[BEEF-vdW] tetragonal ZrCuAg2 in I4/mmm: lowest optical phonon at the zone centre (negative if imaginary) = 110.5 cm⁻¹
[HSE06] rhombohedral SrMgZn2 in R-3m, on the lattice of SrMgCu2: lowest optical phonon at the zone centre (negative if imaginary) = 90.44 cm⁻¹
[r²SCAN] tetragonal In2GaAsSb2 in P-4m2, at 2 GPa: lowest optical phonon at the zone centre (negative if imaginary) = 33.28 cm⁻¹
[HSE06] orthorhombic Sc4As3Te in Cmmm: lowest optical phonon at the zone centre (negative if imaginary) = 92.51 cm⁻¹
[CHGNet 0.3.0 (machine-learned potential)] rhombohedral MgFeF6 in R-3: lowest optical phonon at the zone centre (negative if imaginary) = 48.94 cm⁻¹
[r²SCAN] orthorhombic PtPd2 in Cmcm: lowest optical phonon at the zone centre (negative if imaginary) = 104.8 cm⁻¹
[r²SCAN] L21 Co2MnSb: lowest optical phonon at the zone centre (negative if imaginary) = 198.8 cm⁻¹
[r²SCAN] orthorhombic ordered Hg0.2Zn0.8S0.8Se0.2 in Imm2: lowest optical phonon at the zone centre (negative if imaginary) = 27.19 cm⁻¹, mean lattice thermal conductivity at 300 K = 3.093 W/(m K), mean lattice thermal conductivity at 300 K with a single isotope of each element = 3.194 W/(m K)
[HISS] tetragonal HfZr2Rh in P4/mmm: lowest optical phonon at the zone centre (negative if imaginary) = 104.0 cm⁻¹
[AM05] cubic HfCo3B in Pm-3m: lowest optical phonon at the zone centre (negative if imaginary) = 127.7 cm⁻¹
[PET-OMAD-S (machine-learned potential)] trigonal GaAl2PN2 in P3m1: lowest optical phonon at the zone centre (negative if imaginary) = 126.8 cm⁻¹
[MACE-MPA-0 (machine-learned potential)] tetragonal CaRhAlSi2 in I-4m2: lowest optical phonon at the zone centre (negative if imaginary) = 104.2 cm⁻¹
[HSE06] MoB in I41/amd, -0.8% biaxial strain in the (100) plane: lowest optical phonon at the zone centre (negative if imaginary) = 173.3 cm⁻¹
[r²SCAN] trigonal LaYO3 in P-3m1: lowest optical phonon at the zone centre (negative if imaginary) = 71.64 cm⁻¹, mean lattice thermal conductivity at 300 K = 3.223 W/(m K), lattice thermal conductivity across the c axis at 300 K = 3.246 W/(m K), lattice thermal conductivity along the c axis at 300 K = 3.175 W/(m K), mean lattice thermal conductivity at 300 K with a single isotope of each element = 3.224 W/(m K)
[HSE06] rhombohedral Mg2Cu3P in R-3m: lowest optical phonon at the zone centre (negative if imaginary) = 98.46 cm⁻¹
[PET-OMat-S (machine-learned potential)] In4GaP4As in Imm2: lowest optical phonon at the zone centre (negative if imaginary) = 48.55 cm⁻¹
[r²SCAN] α-GeTe in R3m, -1% uniaxial strain along [1-100]: lowest optical phonon at the zone centre (negative if imaginary) = 105.9 cm⁻¹
[PET-OMat-S (machine-learned potential)] MgCdO2 in R3m: lowest optical phonon at the zone centre (negative if imaginary) = 91.05 cm⁻¹, mean lattice thermal conductivity at 300 K = 24.08 W/(m K), lattice thermal conductivity across the c axis at 300 K = 27.73 W/(m K), lattice thermal conductivity along the c axis at 300 K = 16.78 W/(m K), mean lattice thermal conductivity at 300 K with a single isotope of each element = 25.86 W/(m K)
[r²SCAN] AuBiIn in F-43m: lowest optical phonon at the zone centre (negative if imaginary) = 77.64 cm⁻¹
[r²SCAN] monoclinic GeHfO3 in P2_1/m: lowest optical phonon at the zone centre (negative if imaginary) = 66.62 cm⁻¹
[PET-MAD-S 1.6 (machine-learned potential)] orthorhombic Ag3Al in Cmmm: lowest optical phonon at the zone centre (negative if imaginary) = 27.88 cm⁻¹
[SevenNet-0 (machine-learned potential)] hexagonal Zr2N2Se in P6_3/mmc, at 12 GPa: lowest optical phonon at the zone centre (negative if imaginary) = 64.07 cm⁻¹
[PBEsol] orthorhombic In3BP2As2 in Amm2: lowest optical phonon at the zone centre (negative if imaginary) = 20.19 cm⁻¹
[r²SCAN] Y2C electride in R-3m, +1.6% biaxial strain in the (0001) plane: lowest optical phonon at the zone centre (negative if imaginary) = 125.2 cm⁻¹
[PBEsol] monoclinic Ti2MoC in C2/m: lowest optical phonon at the zone centre (negative if imaginary) = 120.7 cm⁻¹
[r²SCAN] monoclinic RbLiCdO2 in C2/m: lowest optical phonon at the zone centre (negative if imaginary) = 49.35 cm⁻¹, mean electronic relative permittivity = 3.534, long-wavelength refractive index (mean over directions) = 1.880
[r²SCAN] zinc-blende SiGe in F-43m, +2.4% biaxial strain in the (110) plane, other dimensions held: lowest optical phonon at the zone centre (negative if imaginary) = 390.1 cm⁻¹
[PBEsol] tetragonal ordered Sc0.5In0.5N in I4_1/amd, at 10 GPa: lowest optical phonon at the zone centre (negative if imaginary) = 146.8 cm⁻¹, mean lattice thermal conductivity at 300 K = 18.31 W/(m K), lattice thermal conductivity across the c axis at 300 K = 19.01 W/(m K), lattice thermal conductivity along the c axis at 300 K = 16.89 W/(m K), mean lattice thermal conductivity at 300 K with a single isotope of each element = 18.32 W/(m K)
[PET-OMat-S (machine-learned potential)] cubic LaFeF6 in Fm-3m, +1.6% biaxial strain in the (110) plane, other dimensions held: lowest optical phonon at the zone centre (negative if imaginary) = 43.44 cm⁻¹
[PBEsol] orthorhombic Ca2CoO3 in Immm: lowest optical phonon at the zone centre (negative if imaginary) = 175.0 cm⁻¹
[r²SCAN] rhombohedral B2PSb in R3m, +1% uniaxial strain along [0001]: lowest optical phonon at the zone centre (negative if imaginary) = 86.49 cm⁻¹, mean lattice thermal conductivity at 300 K = 107.7 W/(m K), lattice thermal conductivity across the c axis at 300 K = 139.9 W/(m K), mean lattice thermal conductivity at 300 K with a single isotope of each element = 128.4 W/(m K)
[PBEsol] hexagonal SnCN2 in P6_3/mmc: lowest optical phonon at the zone centre (negative if imaginary) = -30.97 cm⁻¹